Simulation summary

| Compound | Space group | Functional | Result |
|---|---|---|---|
| C36H26S4 | P-1 | r2SCAN+rVV10 | average electron effective mass 1.80 m0 |
| Mg4GeSe6 | Cc | r2SCAN+rVV10 shifted to the HSE06 gap | refractive index in the long-wavelength limit 2.32; electronic contribution to the dielectric constant 5.38; RI at 589 nm 2.46; zero-frequency electronic birefringence Δn(0) 0.034; refractive-index anisotropy at 589 nm 0.047; direct optical absorption onset E_onset at 1 μm⁻¹ 2.62 eV |
| Li2CeVO4 | I-4m2 | HSE | calculated band gap 2.1 eV |
| radium protactinium americium oxide (Ra2PaAmO6) | Fm-3m | r²SCAN | maximum spin moment within an atomic sphere 5.35 μB |